Computed values

## Cu2Pd5RuSc8 (space group P4/nmm, #129)
r2SCAN results
elastic shear modulus: 44 GPa
Young's modulus: 117 GPa

## Gd3SiO5N (space group Cmc2_1, #36)
r2SCAN results
largest local moment: 6.85 μ_B
saturation magnetisation μ_0M_s: 0.00 T
energetic preference for ferromagnetism over the lowest-lying alternative ordering: -4 meV per magnetic atom

## Sc4Sr3O9 (space group R3, #146), (01-15)-oriented surface
r2SCAN results
specific surface energy: 1.3 J/m^2

## InLi3O3 (space group R-3, #148)
an optimally tuned hybrid (PBE-based) results
tuned short-range Fock exchange fraction α: 27.3 %
WF spread Ω for the orbital used to tune the hybrid: 0.99 Å²

## Be2ZnCd3S6 (space group I-42d, #122), (106)-oriented surface
r2SCAN+rVV10 results
ionization potential: 6.4 eV

## Bi2Se3 (space group P6_3mc, #186), (0001)-oriented surface
r2SCAN+rVV10 results
specific surface energy: 0.1 J/m^2

## Mo8Sc3N16 (space group R-3m, #166)
r2SCAN results
V/N: 10 A^3/atom

## Bi11Ni7CoZrEr10 (space group P1, #1)
r2SCAN+rVV10 results
bulk modulus K: 87 GPa

## Sc2Ta2W3Re2 (space group P-3m1), (0001) surface
r2SCAN+rVV10 results
specific surface energy: 2.2 J/m^2

## Ba2SrO4 (space group P4/nmm, #129)
r2SCAN results
formation enthalpy: -2.5 eV atom⁻¹

## Sb3NF6 (space group Pbcm)
r2SCAN+rVV10 results
V/N: 15 A^3/atom

## Ca10CO27P6 (space group P1, #1), (111)-oriented surface
r2SCAN results
remark: may be polar
specific surface energy: 0.9 J/m^2

## ThTe (space group I4_1md, #109), (001)-oriented surface
r2SCAN+rVV10 results
specific surface energy: 1.0 J/m^2

## TiNb3S6 (space group P63/mcm), (0001) surface
r2SCAN+rVV10 results
E_vac − E_F: 3.2 eV

## AgIn5S8 (space group F-43m)
r2SCAN results
bulk modulus K: 73 GPa

## GaNH2F2 (space group Pnma, #62), (001)-oriented surface, against: InP
band alignment (HSE06, as a correction to r2SCAN+rVV10) results
HSE06 conduction band offset relative to InP for the most stable surface: 1.37 eV
HSE06 hole injection barrier from InP at the lowest-energy surface: 3.79 eV
barrier height min(Φ_e, Φ_h) from InP at the HSE06 level: 1.37 eV